{"compound": "α-cristobalite SiO2(101) surface with 2.4 OSi(CH3)3 and 2.4 OH groups per nm²", "system": "C atom (in C2H4O2; bonded to 2 O and C, and to C of the surface) of reacted acetic acid (turned into C3H7O2 (with CH3 from the slab, on Si)), coverage 0.61 per nm²", "method": "r2SCAN ΔSCF on r2SCAN+rVV10 geometries", "remark": "not checked against measurements; one of several forms of this termination; other products may be lower", "C 1s binding energy shift relative to C bonded to 2 O and C in gas-phase AcOH [eV]": -2.19, "C 1s chemical shift in the initial-state approximation, referenced to carbon bonded to 2 O and one C in the free AcOH molecule [eV]": -0.52, "core-hole screening contribution to the C 1s binding energy shift with respect to C bound to 2 O and another C in gaseous AcOH [eV]": -1.67}
{"compound": "clean Ru(0001)", "system": "C atom (in C4H12N2Ti; bonded to 3 H and N; one of 4 alike) of the adsorbed product of the step Ti(NMe2)3* → Ti(NMe2)2* + NMe2* (earlier: Ti(NMe2)4 dissociates at its bond to NMe2), coverage 0.99 per nm²", "method": "RPBE ΔSCF on r2SCAN+rVV10 geometries", "remark": "not checked against measurements; the product may have lower forms", "ΔBE(C 1s) relative to C bound to 3 H and N in TDMAT vapor, with the surface's pre-adsorption work function φ added [eV]": -0.58}